Computed values

hydroxylated (0001) surface of wurtzite ZnO with 5.6 bridging OH groups per nm², surface Zn atom (bonded to 4 O; 1.2 Å below the adsorbate-free surface's top heavy atom) beside intact adsorbed trisilylamine, coverage 0.92 per nm² by HSE06 ΔSCF on r2SCAN+rVV10 geometries (remark: its lab check passed, but had no case like this; the slab has an unscreened polarization field; the slab's own field lowers the top's lines by roughly 0.2 eV against the substrate's; at best metastable, as a reacted form is lower; a bond of the surface opens) -> binding energy offset of the zinc 2p3/2 photoemission peak from the substrate's own peak 0.60 eV